Calculated properties

At the hybrid DFT (HSE06) level, a V_O carrying 2 extra H atoms near the amorphous SiO2/orthorhombic Hf0.5Zr0.5O2(100) interface (at a depth of 0.6 Å in amorphous SiO2 from interface 1) (remark: one site in one model; includes a wider rearrangement of the stack; not checked against measurements) shows a binding energy (positive if bound) relative to 2 free H atoms (charge +2 before and after) of 4.27 eV.

At the DFT (r2SCAN) level, an O vacancy with added 2 H near the interface of SiO2 on Si(001) (model 2) (5.2 Å into the amorphous SiO2 from interface 1) (remark: one site in one model; not checked against measurements) shows a binding energy (positive if bound) relative to 2 free H atoms (charge 0 before and after) of 6.05 eV, a binding energy (positive if bound) relative to 2 free H atoms (Fermi level at the VBM of Si) of 6.05 eV, a binding energy (positive if bound) relative to 2 free H atoms (Fermi level at mid-gap of Si) of 6.05 eV and a binding energy (positive if bound) relative to 2 free H atoms (Fermi level at the CBM of Si) of 6.05 eV.

At the HISS level, an O vacancy with added 2 H near the interface of Al2O3 on As-terminated In0.5Ga0.5As(001) (1.0 Å into the amorphous Al2O3 from interface 1, the upper As-terminated (001) face of In0.5Ga0.5As against Al2O3) (remark: one site in one model; includes a wider rearrangement of the stack; not checked against measurements) shows a binding energy (positive if bound) relative to 2 free H atoms (charge 0 before and after) of 4.49 eV, a binding energy (positive if bound) relative to 2 free H atoms (Fermi level at the VBM of In0.5Ga0.5As) of 4.49 eV, a binding energy (positive if bound) relative to 2 free H atoms (Fermi level at mid-gap of In0.5Ga0.5As) of 4.49 eV and a binding energy (positive if bound) relative to 2 free H atoms (Fermi level at the CBM of In0.5Ga0.5As) of 4.49 eV.

According to hybrid DFT (HSE06), a V_Si(H)_2 complex in the near-interface region of Si4O5N2 on Si(001) (1.0 Å on the silicon side of interface no. 1) (remark: one site in one model; a nearby site is lower; a lower state of another sort isn't counted; not checked against measurements) has a binding energy (positive if bound) relative to 2 free H atoms (charge -1 before and after) of 5.95 eV and a binding energy (positive if bound) relative to 2 free H atoms (charge -2 before and after) of 5.87 eV.